Computed values

orthorhombic Ir2Hf3Sc [Pmc21, #26] | r2SCAN | colour CIELAB (L*): 74 | colour CIELAB (a*): 0.00 | colour CIELAB (b*): 5 | colour CIELAB (C*): 5
orthorhombic InRhSc [Pnma, #62] | r2SCAN | colour CIELAB (L*): 79 | colour CIELAB (a*): 0.00 | colour CIELAB (b*): 1 | colour CIELAB (C*): 1
tetragonal Al4AgPd3La2 [P-4m2, #115] | r2SCAN | colour CIELAB (L*): 81 | colour CIELAB (a*): 3 | colour CIELAB (b*): 5 | colour CIELAB (C*): 5
tetragonal Al5Ir4Nb [P4/mmm, #123] | r2SCAN | colour CIELAB (L*): 75 | colour CIELAB (a*): 1 | colour CIELAB (b*): 6 | colour CIELAB (C*): 6
ScPd6Zn [P4/mmm] | r2SCAN | colour CIELAB (L*): 80 | colour CIELAB (a*): -2 | colour CIELAB (b*): -2 | colour CIELAB (C*): 3
ScZr2Te4 [C2/m] | r²SCAN+rVV10 | colour CIELAB (L*): 64 | colour CIELAB (a*): -1 | colour CIELAB (b*): 0.00 | colour CIELAB (C*): 1
tetragonal IrRhZrY [P4mm, #99] | r2SCAN | colour CIELAB (L*): 73 | colour CIELAB (a*): 2 | colour CIELAB (b*): 7 | colour CIELAB (C*): 7
Zr3AuN [Cmcm] | r2SCAN | colour CIELAB (L*): 79 | colour CIELAB (a*): -4 | colour CIELAB (b*): 8 | colour CIELAB (C*): 9
hexagonal NiFe [P-6m2, #187] | r2SCAN | colour CIELAB (L*): 80 | colour CIELAB (a*): 4 | colour CIELAB (b*): -3 | colour CIELAB (C*): 5
hexagonal InAuCa [P-62m, #189] | r2SCAN | colour CIELAB (L*): 83 | colour CIELAB (a*): -1 | colour CIELAB (b*): 9 | colour CIELAB (C*): 9
triclinic In2CuSe3S [P1, #1] | r²SCAN+rVV10 | colour CIELAB (L*): 51 | colour CIELAB (a*): -1 | colour CIELAB (b*): -15 | colour CIELAB (C*): 15
tetragonal Al4AgSc5 [P4/mmm, #123] | r2SCAN | colour CIELAB (L*): 81 | colour CIELAB (a*): 0.00 | colour CIELAB (b*): 3 | colour CIELAB (C*): 3
tetragonal In2MgCa [P4/mmm, #123] | r2SCAN | colour CIELAB (L*): 83 | colour CIELAB (a*): 12 | colour CIELAB (b*): 2 | colour CIELAB (C*): 12
orthorhombic In5Rh2Y [Immm, #71] | r2SCAN | colour CIELAB (L*): 80 | colour CIELAB (a*): 0.00 | colour CIELAB (b*): 4 | colour CIELAB (C*): 4
trigonal VTi3Ge2C2 [P3m1, #156] | r2SCAN | colour CIELAB (L*): 75 | colour CIELAB (a*): -1 | colour CIELAB (b*): 1 | colour CIELAB (C*): 1
cubic SnRhNiY [F-43m, #216] | r2SCAN | colour CIELAB (L*): 75 | colour CIELAB (a*): -2 | colour CIELAB (b*): 5 | colour CIELAB (C*): 5